[HISS] Si dangling bond with N, N, O back bonds plus an extra NH2, near the interface of Si4O5N2 and Si(001), 4.1 Å into the amorphous Si4O5N2 from interface 1 (remark: one site in one model; the site was built around H, so may be tight; a lower structure may be missing; the passivant also bonds to other atoms; not checked against measurements): passivation reaction energy (negative = exothermic) with N2 and H2 molecules as reservoirs, EF at mid-gap of Si = -1.49 eV, ΔE_rxn for passivation (NH3 in, 1/2 H2 out, EF at Si midgap, neg. = exothermic) = -0.26 eV
[r2SCAN+rVV10] bare Cu2O(111), reaction WF6 → WF5* + F* (dissociative adsorption), 1.24 nm² cell (remark: this method missed its lab check on barriers; other bonds change too): transition-state energy above the adsorbed reactants = 0.14 eV, TS energy relative to isolated reactants = -1.36 eV, backward energy barrier = 0.11 eV, largest energy rise from any state to any later state along the reaction coordinate = 0.14 eV
[DFT (r2SCAN)] 4H-CSi, complex formed by a Sc-for-Si substitution and a Si vacancy, on the hexagonal site of Si and the quasi-cubic site of Si, net spin 3 μB at charge -2 and 2 μB at charge -3 (remark: the same atoms are lower as another defect; the spin is unsure; the pair isn't bound at some charges; such barriers missed their lab check, and real ones can be far lower): classical e⁻ capture barrier (CCD curve crossing, q_initial = -2) = 0.00 eV, non-radiative electron-capture barrier by Marcus theory, starting from charge state -2 = 0.00 eV, Marcus barrier for valence-band hole capture by the -3 charge state = 2.44 eV
[r2SCAN on r2SCAN+rVV10 geometries] bare C54-TiSi2(001), Ti atom (bonded to 4 F, and to 2 Si of the surface) of intact adsorbed TiF4, coverage 0.64 per nm² (remark: the thin slab distorts; the surface is metastable, as it has a lower form): initial-state Bader charge of Ti (no core hole) = 2.04 e, Bader charge on Ti in the core-hole state, including the charge of the hole = 1.68 e, adsorbate Bader electron gain in the core-hole state (overstates charge transfer) = 1.24
[DD-r2SCAN] tetragonal O3SrTi, Cu-for-Ti substitution, net spin 1 μB at charge +2 and 0 μB at charge +1 (remark: depends on the cell's size; the host itself traps this carrier about as well; may include a distortion of the host itself): double donor level (+1/+2) above Ev = 0.65 eV, double donor level (+1/+2) below Ec = 3.10 eV
[HSE06 ΔSCF on r2SCAN geometries] amorphous-phase Ga2O3, O atom (of a hydroxyl; neighbours Ga at 1.86 Å (which has 4 O), Ga at 1.95 Å (5 O); H at 1.009 Å; 1.01 Å from the defect) at interstitial H (charge +1; as a hydroxyl; nearest metals Ga at 2.4 Å, Ga at 2.4 Å, Ga at 2.6 Å, Ga at 2.7 Å and Ga at 3.4 Å) (remark: a learned potential made the glass; without the cell's charged background, about 0.2 eV higher per unit of positive charge): O 1s core-level binding energy shift relative to the O average in the defect-free film = 1.47 eV
[r2SCAN+rVV10] Au(100) + 23.8 H/nm² (adsorbed on the bare surface), removal of one surface atom as AuH2(g), 1.34 nm² cell (remark: not checked against measurements; a rebuilt layer, which a real surface needn't reach; an upper bound): E_rem, lowest value among the sites found, any ligands sourced from the surface = 2.71 eV
[hybrid DFT (HSE06)] alpha-quartz O2Si, complex formed by an Al-for-Si substitution and a S-for-O substitution, in its lowest form at each charge (remark: not checked against measurements): ΔE_form at ε_vol = -1.5% (hydrostatic), q = +1, EF at VBM = -5 meV, ΔE_form at ε_vol = +1.5% (hydrostatic), q = +1, EF at VBM = 18 meV, change in defect formation energy at -2% biaxial strain in the (001) plane for charge state +1, with the Fermi level at the VBM = -86 meV, change in defect formation energy at +2% biaxial strain in the (001) plane for charge state +1, with the Fermi level at the VBM = 167 meV, change in defect formation energy at -1% strain under uniaxial stress along [100] for charge state +1, most favorable orientation, Fermi level at the VBM = -81 meV, change in defect formation energy at +1% strain under uniaxial stress along [100] for charge state +1, most favorable orientation, Fermi level at the VBM = -58 meV
[DFT (r2SCAN)] amorphous In-Ga-Zn-O (In:Ga:Zn = 1:3:6), Ga atom (bonded to 4 O; 2.39 Å from the defect) at an O vacancy holding two H (charge +2; as one H on metal and a hydroxyl; the missing O was bonded to 4 Zn; nearest metals Zn at 1.8 Å, Zn at 2.1 Å, Zn at 2.7 Å, Zn at 2.9 Å and Ga at 3.5 Å) (remark: such values missed their lab check; a learned potential made the glass): C_Q (e²qQ/h) of ⁷¹Ga = 25.0 MHz, asymmetry parameter of the nuclear quadrupole interaction = 0.56
[PBEsol on r2SCAN geometries] AlN2Ti in I41/amd, Bi-for-Al substitution, an ordered alloy (remark: not checked against measurements): solution energy of Bi relative to bulk Bi and bulk Al = 8.56 eV
[LAK on r2SCAN geometries] amorphous In-Ga oxide (In:Ga = 1:2), Ga atom (neighbours O at 1.84, 1.86, 1.88 and 1.91 Å; nearest metal In at 2.94 Å; 2.38 Å from the defect) at interstitial H (charge +1; as a hydroxyl; nearest metals Ga at 2.4 Å, Ga at 2.5 Å, In at 2.5 Å, Ga at 2.6 Å and In at 2.8 Å) (remark: such values missed their lab check; a learned potential made the glass): C_Q (e²qQ/h) of ⁷¹Ga = 27.6 MHz, asymmetry parameter of the nuclear quadrupole interaction = 0.39
[DD-PBE0 on HSE06 geometries] N2OSi2 in Cmc21, vanadium-for-Si substitution, charge -2, spin 3/2, about C1 symmetry, nucleus: Si with 1 O at 1.64 Å and 3 N at 1.65 to 1.76 Å, 3.28 Å from the atom with the most spin (remark: the isotropic part lacks core polarization): isotropic hyperfine interaction with the ²⁹Si nucleus = -13.6 MHz, b(²⁹Si) (A∥ = a + 2b) = -0.69 MHz